Simulation summary

We ran r2SCAN meta-GGA on W Σ7 (321)[-111] symmetric tilt GB (bcc) containing H (one solute atom per 0.94 nm²) (remark: not checked against measurements) and found that its free-surface segregation energy from an interstitial site in bulk W (negative if bound) (solute at its most stable site on either fracture surface) is -1.99 eV.